Formula & System & Functional & Remark & Result \\
\hline
S substituting for O near the interface of amorphous HfO₂ on single-layer MoS₂ & at a depth of 6.0 Å in amorphous HfO₂ from interface 1, 3-fold coordinated by Hf & HISS & one site in one model; the same calculation in HSE06 missed its lab check & Fermi level at the +2/0 charge-state crossover, relative to the monolayer MoS₂ VBM 1.16 eV \\
interstitial H near the interface of amorphous SiO2 on monolayer MoS2 & 0.4 Å into the monolayer MoS2 from interface 2, bonded to 1 O at charge +1, bonded to 1 S at charge -1 & r2SCAN+rVV10 & one site in one model; one charge is only metastable; the same calculation in HSE06 missed its lab check & Fermi level at the +1/0 charge-state crossover, relative to the monolayer MoS₂ VBM 1.80 eV \\
near-interface S vacancy complexed with 2 F atoms at a-Al₂O₃/monolayer MoS₂ & within 1L MoS₂, 1.5 Å away from interface no. 1 & r2SCAN+rVV10 & one site in one model; includes a wider rearrangement of the stack; its depth differs with its charge; the same calculation in HSE06 missed its lab check & Fermi level at the 0/-1 charge-state crossover, relative to the monolayer MoS₂ VBM 1.22 eV \\